When the reaction O-AlMe(OiPr)* + N2H4 → O-Al(OiPr)(NHNH2)* + CH4 (co-reactant's ligand exchange; following O-H* + AlMe2(OiPr) → O-AlMe(OiPr)* + CH4; the grafted Al is bonded to one O and one OH of the surface) on α-cristobalite SiO2(101) with 4.9 single silanols per nm² (1.63 nm² cell) is calculated with transition-state theory on rev-vdW-DF2//r2SCAN+rVV10 (remark: r2SCAN+rVV10 missed its lab check on barriers), the log10 of the rate constant (s⁻¹) for reaction from the adsorbed state at 300 °C is 1.1 and the log10 of the rate constant (s⁻¹) for reaction from the adsorbed state at 400 °C is 2.8.

When the reaction N-TiBr3* + NH3 → N-TiBr2(NH2)* + HBr (co-reactant's ligand exchange; following N-H* + TiBr4 → N-TiBr3* + HBr; the grafted Ti is bonded to one N and two NH of the surface) on TiN(111) capped by a complete NH layer occupying the next N layer's sites (in-plane supercell area 0.93 nm²) is calculated with transition-state theory on rev-vdW-DF2//r2SCAN+rVV10 (remark: r2SCAN+rVV10 missed its lab check on barriers; a higher saddle may lie on the way; a lower path may exist; the products lie above the transition state), the log10 of the gas-surface reaction rate in s⁻¹ per free site at a reactant gas pressure of 1 Torr and 100 °C is -9.9, the log10 of the gas-surface reaction rate in s⁻¹ per free site at a reactant gas pressure of 1 Torr and 200 °C is -7.2, the log10 of the gas-surface reaction rate in s⁻¹ per free site at a reactant gas pressure of 1 Torr and 300 °C is -5.5, the log10 of the gas-surface reaction rate in s⁻¹ per free site at a reactant gas pressure of 1 Torr and 400 °C is -4.2, the log10 of the rate constant in s⁻¹ from the adsorbed state at 100 °C is -8.1 and the log10 of the rate constant in s⁻¹ from the adsorbed state at 200 °C is -3.8.

We ran r2SCAN on HSE06 geometries on Co_Zr in monoclinic zirconia (charge +2, spin 5/2, about C1 symmetry, nucleus: O with 3 Zr at 2.15 to 2.23 Å, 2.93 Å from the atom with the most spin) (remark: a lower, rearranged state exists; the ground state is unsure; in a test radical the isotropic part was over 25% off the all-electron value) and found that its ¹⁷O isotropic hyperfine coupling constant is -17.8 MHz and its anisotropic part b of the ¹⁷O hyperfine interaction (A∥ = a_iso + 2b) is -22.1 MHz.

When Pd_Hf in monoclinic hafnium oxide in P2_1/c (charge +1, spin 1/2, about C1 symmetry, nucleus: O with 3 Hf at 2.03 to 2.16 Å, 2.94 Å from the atom with the most spin) is calculated with r2SCAN on HSE06 geometries (remark: in a test radical the isotropic part was over 25% off the all-electron value), the ¹⁷O isotropic hyperfine coupling constant is -6.42 MHz and the anisotropic part b of the ¹⁷O hyperfine interaction (A∥ = a_iso + 2b) is -7.00 MHz.

When a free-standing 0.49 nm thick (111) film of Nb3Al in Pm-3n (7 atomic layers, both faces Al-terminated, 300 K, current along [1-21]) is calculated with DFT-r2SCAN (remark: not checked against measurements), the width-normalised ballistic conductance for a chemical potential shift of -0.2 eV is 4.26 G₀/nm, the width-normalised ballistic conductance for a chemical potential shift of -0.1 eV is 3.85 G₀/nm, the width-normalised ballistic conductance for a chemical potential shift of +0.1 eV is 2.04 G₀/nm and the width-normalised ballistic conductance for a chemical potential shift of +0.2 eV is 2.35 G₀/nm.

We ran RPBE on rescaled r2SCAN geometries on the V_Ni–He complex in cubic nickel monoaluminide in Pm-3m (remark: not checked against measurements) and found that its log₁₀(N_vac/N_host) for a trapped He fraction of 0.5 at T = 100 °C is -38.7, its log₁₀(N_vac/N_host) for a trapped He fraction of 0.5 at T = 400 °C is -21.1 and its log₁₀(N_vac/N_host) for a trapped He fraction of 0.5 at T = 800 °C is -12.9.

When C_Si–H_i in zinc-blende silicon carbide (3C polytype, charge 0, spin 1/2, about C3v symmetry, nucleus: C with 3 C at 1.57 Å and 1 H at 1.65 Å, part of the defect and with the most spin) is calculated with DFT-HSE06, the smallest-magnitude principal value of the ¹³C hyperfine tensor is 34.8 MHz, the intermediate-magnitude principal value of the ¹³C hyperfine tensor is 34.8 MHz, the largest-magnitude principal component of the carbon-13 HFC tensor is 190 MHz and the core spin-polarisation contribution to the ¹³C Fermi contact term is -62.6 MHz.

When F2 adsorbed on GaN(0001), with OH on three in four of the top Ga atoms and H2O on the rest (coverage 0.95 per nm², intact) is calculated with r2SCAN+rVV10 (remark: the slab has an unscreened polarization field; the surface is metastable, as it has a lower form; at best metastable, as a reacted form is lower in r2SCAN+rVV10), the substrate deformation energy E_def,sub is 0.22 eV, the deformation energy of the adsorbate is 0.43 eV, the E_int between the deformed adsorbate and surface is -0.97 eV, the nonlocal vdW term of the adsorption energy is -0.10 eV, the change in vibrational zero-point energy (ZPE) due to adsorption is 0.02 eV and the maximum adsorbate vibrational wavenumber (harmonic approximation) is 581 cm^-1.

We ran BEEF-vdW on rev-vdW-DF2 geometries on an ordered monolayer of the phosphonic acid C7H9O3P (R-PO(OH)2 → RPO3H* + H*, R = benzyl, H* on a surface anion) on bare α-Al2O3(0001) (remark: not checked against measurements; a small difference, which magnifies errors; at one density or more, protons moved, so the layer isn't quite the equation's product; at one density or more, the molecules pull a cation off the surface, and may etch it; at one density or more, includes a rearrangement of the surface) and found that its reaction energy ΔE_r per molecule inserted into the monolayer (from 3.41 to 5.11 molecules/nm², negative if downhill) is -0.5 eV.

When a Tc-for-Zn substitution in zincite (zinc monoxide) (minimum-energy configuration at every charge state) is calculated with DFT-r2SCAN (remark: not checked against measurements), the relaxation volume for q = +3, E_F at the VBM is 17.5 Å³, the relaxation volume in charge state +3 with the Fermi level at the conduction band minimum is 22.4 Å³, the rate of change of the formation energy with equibiaxial tensile strain in (001), charge +3, Fermi level at the top of the valence band is -251 meV/% and the dE_f/dε (uniaxial stress ∥ [100], tensile ε > 0, q = +3, E_F = E_VBM) is -66 meV/%.

When an O atom (bonded to H and C, and to Al of the surface; donating an H bond to F) of intact adsorbed acetic acid on AlN(0001), with three F for every four top Al atoms (coverage 1.00 per nm²) is calculated with PBEsol ΔSCF on r2SCAN+rVV10 geometries (remark: not checked against measurements; the slab has an unscreened polarization field; a bond of the surface opens), the O 1s core-level shift (CLS) from the O with H and C as bonded neighbors in an isolated AcOH molecule is 1.06 eV.

When Si–O bond cleavage in Si(OH)3-OH via acid hydrolysis with H3O⁺ in water (1 additional explicit water molecule(s), etchant 1 mol/L, associative pathway) is calculated with LC-ωPBE-D3(BJ)/SMD//B3LYP-D4 (remark: this method missed its lab check; the change with temperature is unreliable; with so few waters the barrier may be far off), the decadic logarithm of the Eyring–Polanyi rate per bond in s⁻¹ at 80 °C with etchant at 1 mol dm⁻³ is 2.9 and the decadic logarithm of the Eyring–Polanyi rate per bond in s⁻¹ at 160 °C with etchant at 1 mol dm⁻³ is 3.3.